Simulation summary

According to r2SCAN, Mn2Fe3 in P4/mmm has an enthalpy of formation of 0.1 eV/atom.
According to r2SCAN+rVV10, Y8PtP3Te4 in R-3m has an average net Bader charge per Y atom of 1.76 e, an average net Bader charge per Pt atom of -2.35 e, an average net Bader charge per P atom of -2.03 e and an average net Bader charge per Te atom of -1.41 e.
At the r2SCAN level, BaCu2Ga3 in Cmcm shows a D(E_F) of 0.22 per eV per atom.
At the r2SCAN level, SrMgAu2 in R-3m shows an elastic stiffness constant C11 of 99.6 GPa, an elastic stiffness constant C12 of 45.0 GPa, an elastic stiffness constant C13 of 32.2 GPa, an elastic stiffness constant C33 of 61.2 GPa, an elastic stiffness constant C44 of 20.9 GPa and an elastic stiffness constant C14 of 2.4 GPa.
According to HSE06, YMo2F11 in Ibam has a theoretical min. direct gap of 2.88 eV.
At the r2SCAN level, Sc5Pd4Zn in P4/mmm shows an occupation n_3d per Sc atom of 1.8, a mean energy of the filled scandium 3d states measured from the Fermi level of -2.26 eV, an occupation n_4d per Pd atom of 9.3, a mean energy of the filled palladium 4d states measured from the Fermi level of -3.73 eV, an occupation n_3d per Zn atom of 9.9 and a mean energy of the filled zinc 3d states measured from the Fermi level of -7.32 eV.
At the r2SCAN level, orthorhombic lithium gallium diselenide shows a splitting of the top two valence bands of 0.03 eV.
According to r2SCAN, K3LaBi2O6 in P-3m1 has a Bi NQCC (absolute value) of 561 MHz, a highest pure quadrupole resonance frequency of bismuth of 93.5 MHz, a principal EFG component V_zz at the O site of 7.52 ×10²¹ V/m², an oxygen electric field gradient (EFG) asymmetry parameter of 0.18, an O NQCC (absolute value) of 4.66 MHz and a highest pure quadrupole resonance frequency of oxygen of 1.39 MHz.
At the r2SCAN+U level, V2WO6 in P42/mnm shows a K/μ of 2.27, a longitudinal wave speed c_L of 7.37 km s⁻¹, a shear-wave speed c_s of 3.89 km s⁻¹, an average sound velocity of 4.34 km s⁻¹, a Debye temperature of 588 K and a glass limit of κ_lat of 1.7 W/(m K).
At the r2SCAN+rVV10 level, C7H8MnN4O3 in P-1 shows an enthalpy of formation of -0.4 eV/atom.
According to r2SCAN, SrScPt2 in P4/mmm has an average net Bader charge per Sr atom of 1.31 e, an average net Bader charge per Sc atom of 1.69 e and an average net Bader charge per Pt atom of -1.50 e.
At the r2SCAN level, Hg2AsP2Cl in C2/c shows an occupation n_5d per Hg atom of 9.9, a centroid of the occupied Hg 5d PDOS (E_VBM = 0) of -6.63 eV, an occupation n_4s per As atom of 1.7, a centroid of the occupied As 4s PDOS (E_VBM = 0) of -11.35 eV, an occupation n_4p per As atom of 3.5 and an occupation n_3p per P atom of 3.6.
At the HSE06 level, K3Co2H9 in P6_3/mmc shows a theoretical min. direct gap of 3.90 eV and a bandgap calculated with spin–orbit coupling (SOC) of 3.90 eV.
According to r2SCAN, La4FeSn in P-1 has a d_NN(Fe–Fe) of 2.47 Å, a closest La–Fe contact distance of 2.92 Å and a closest La–Sn contact distance of 3.27 Å.
At the r2SCAN level, Ba2MgPd4In3 in P-4m2 shows an unscreened Drude plasma frequency ħω_p of 4.39 eV, a smallest principal Drude plasma energy ħω_p of 3.68 eV, a ħω of the lowest plasmon of 9.47 eV, a negative of the ratio of the real to the imaginary part of the permittivity at 633 nm of 0.93, an α_s (opaque sample) of 34 % and a daylight transmission at 10 nm thickness of 45 %.
At the r2SCAN level, NiRuP in P4/nmm shows an optical absorption per unit volume of a small spherical particle in water between 400 and 700 nm of 16 μm²/μm³ and an optical absorption per unit volume of a small spherical particle in water between 700 and 1350 nm of 5.3 μm²/μm³.